First-principles data

r2SCAN meta-GGA predicts that the 197Au Mössbauer spectrum of Na4AuSn (Fmmm) has a QS(Au) of -3.88 mm/s, a V_zz(Au) of -36.5 ×10²¹ V/m² and an asymmetry parameter η of the Au EFG tensor of 0.13. r2SCAN meta-GGA predicts that TiMnPt2Ga2 (P-3m1) has a V_zz(Pt) of 21.6 ×10²¹ V/m² and an asymmetry parameter η of the Pt EFG tensor of 0.00. r2SCAN meta-GGA predicts that amorphous Al0.9Ge0.1O1.55 on Ge (remark: a learned potential made the glass; this method failed its lab check) has an insulator density of 3.108 g cm⁻³ and a high-frequency dielectric constant of the insulator of 2.696. r2SCAN with HSE06 band edges gives Ti-site Nb in tetragonal TiPdO₄ (I4₁md, no. 109) (in equilibrium with the host's decomposition products) (remark: further charges may be stable) a formation energy in the +1 charge state with the Fermi level at the valence band maximum of -1.30 eV. r2SCAN+rVV10 with HSE06 band edges predicts that Fm-3m PbS(100) on F-43m AlAs(110) (remark: this method missed its lab check) has a valence band discontinuity ΔE_v (positive if higher in PbS) of -0.06 eV and a conduction band discontinuity ΔE_c (positive if higher in PbS) of -1.74 eV. HSE06+SOC gives holes in monoclinic PdGeS₃ (C2/m, no. 12) a Seebeck coefficient α for a doping density of 1e+18/cm³ at 600 K of 624 μV/K, a Seebeck coefficient α for a doping density of 1e+19/cm³ at 600 K of 427 μV/K, a Seebeck coefficient α for a doping density of 1e+20/cm³ at 600 K of 237 μV/K and a Seebeck coefficient α for a doping density of 1e+21/cm³ at 600 K of 108 μV/K. r2SCAN with HSE06 band edges gives Sc-site Mg in orthorhombic GaScSr₂O₅ (Ima2, no. 46) (at the allowed chemical potentials that minimize its formation energy) (remark: further charges may be stable) a defect formation enthalpy with the Fermi energy at midgap of -0.24 eV. r2SCAN+SOC gives tetragonal NiMnZr₄ (I422, no. 97) a m_orb(Zr) for M ∥ c of -0.008 Bohr magnetons, a m_orb(Mn) for M ∥ c of -0.006 Bohr magnetons, a Zr orbital magnetic moment (spin quantization axis along [110]) of -0.013 Bohr magnetons and a Mn orbital magnetic moment (spin quantization axis along [110]) of -0.001 Bohr magnetons. HSE06 hybrid DFT gives orthorhombic Ce₂KS₆ (Immm, no. 71) a calculated bandgap of 0.82 eV. r2SCAN+rVV10 with HSE06 band edges gives the Mo₀.₂₅W₀.₇₅Te₂/Bi₂Se₃ vdW heterojunction (remark: unreliable, as it has next to no gap) a conduction band discontinuity ΔE_c (positive if higher in Mo₀.₂₅W₀.₇₅Te₂) of 1.790 eV. r2SCAN meta-GGA predicts that Cu3AuZn2 (C2/c) has a V_zz(Au) of 9.40 ×10²¹ V/m², an asymmetry parameter η of the Au EFG tensor of 0.05, a magnitude of C_Q(Au) of 124 MHz and a highest ν_NQR(Au) of 62.2 MHz. r2SCAN meta-GGA predicts that orthorhombic SnCoHo (Pnma, no. 62) has a Néel temperature T_N with the 4f magnetic moments neglected of 226 K and a paramagnetic Curie temperature θ_p with 4f moments omitted of -92 K. HSE06 hybrid DFT gives orthorhombic RhCa₂SrO₅ (Immm, no. 71) a calculated bandgap of 1.63 eV. r2SCAN meta-GGA predicts that the 193Ir Mössbauer spectrum of Cr3RhIr4 (I4/mmm) has a QS(Ir) of 1.04 mm/s, a V_zz(Ir) of 6.48 ×10²¹ V/m² and an asymmetry parameter η of the Ir EFG tensor of 0.48. r2SCAN meta-GGA predicts that Mg16IrAl12 (Cm) has a V_zz(Ir) of -14.5 ×10²¹ V/m², an asymmetry parameter η of the Ir EFG tensor of 0.48, a magnitude of C_Q(Ir) of 286 MHz and a highest ν_NQR(Ir) of 148 MHz. HSE06+SOC predicts that holes in trigonal Sb₄SiTe₇ (P3̄m1, no. 164) has a Seebeck coefficient α for a doping density of 1e+21/cm³ at 600 K of 33 μV/K.